DFT results

Compound  Space group  System  Method  Remark  Electron work function [eV]
tetragonal ZrFeNiSi2 (1 0 0)  I-4m2  5.6 Å film  HSE06  doubtful  4.53
RhCu5  Cmmm  (100) surface, 3.7 Å film  r²SCAN+SOC  -  4.81
IrNiO4  -  (001)-oriented slab, about 10 Å thick (on the ordered crystal's own axes), with N for the outermost O  LDA  doubtful  5.93
CuInSn  -  (101)-oriented slab, about 11 Å thick ({111} on the underlying cubic axes), with Pd for the outermost In  r²SCAN  -  4.47
tetragonal MgRh4Ge6 (0 0 1)  I-42m  13.6 Å film  rev-vdW-DF2  -  5.05
tetragonal Zr6PtPd (1 0 0)  I4/mmm  4.7 Å film  HSE12s  -  3.83
Ti2Ni  -  (101)-oriented slab, about 14 Å thick ({310} on the underlying cubic axes)  PBEsol  -  3.21
orthorhombic Ni3Sn2Sb (1 0 0)  Cmcm  11.8 Å film  LDA  -  4.73
monoclinic PtNiZn3 (0 0 1)  C2/c  4.3 Å film  vdW-DF-cx  -  4.09
monoclinic K2IrBr6 (0 0 1)  C2/m  17.8 Å film  TM  -  5.78
tetragonal Y5InSe4 (1 1 0)  I4/m  12.9 Å film  MS-B86bl  -  2.27
Pd8As2P  C2/m  (100) surface, 20.2 Å film  HSE06  -  4.83
orthorhombic Hf2ZrCoCu2Al3 (0 1 0)  Amm2  5.6 Å film  HSE06  -  3.36
hexagonal La6AlSb2 (10-10)  P-62m  22.0 Å film  optB88-vdW  -  2.89
Sc5Pd4Al  -  (101)-oriented slab, about 10 Å thick ({510} on the underlying cubic axes)  r²SCAN  -  3.75
Pb8Te  I4/mmm  (001) surface, 7.5 Å film  PBEsol  -  3.91
VNi  -  (110)-oriented slab, about 9 Å thick ({100} on the underlying cubic axes), with Co for the outermost Ni  PBEsol  -  4.50
Ti2ZnN MAX phase (10-10)  -  5.2 Å film  HSE06  -  3.67
orthorhombic PbSn2Te3 (1 0 0)  Immm  11.2 Å film  HSEsol+SOC  doubtful  4.51
rhombohedral Y3C (11-20)  R-3m  7.1 Å film  r²SCAN+SOC  -  2.83
hexagonal NbCuSe2 (11-20)  P63mc  3.5 Å film  BEEF-vdW  -  4.90
TiRh  -  (001)-oriented slab, about 8 Å thick  PBEsol  -  4.46
MoPAs  C2/m  (110) surface, 8.9 Å film  HSE06  -  4.83
monoclinic Ag2GaS3 (0 1 0)  Cc  12.0 Å film  r²SCAN  -  6.16
tetragonal Ir4Co (1 1 0)  I4/m  4.2 Å film  PBEsol  -  5.24
La2Pd6Al  -  (10-10)-oriented slab, about 10 Å thick (on the ordered crystal's own axes)  PBEsol+SOC  -  3.38
BaMg2Au  -  (001)-oriented slab, about 13 Å thick (on the ordered crystal's own axes), with In for the outermost Mg  HSEsol  -  3.71
MgLaCuGa2  I-4m2  (100) surface, 8.5 Å film  WC  -  2.81
hexagonal Ni3C (11-20)  P6322  9.0 Å film  HISS  -  4.71
trigonal Sc3Pd2Cu (10-10)  P-3m1  8.0 Å film  HSE06  -  3.40
tetragonal Ti4Ga5Sn (1 1 0)  P4/m  17.9 Å film  r²SCAN  -  3.65
orthorhombic Hf3CSb (1 0 0)  Cmcm  5.2 Å film  PBEsol  -  3.67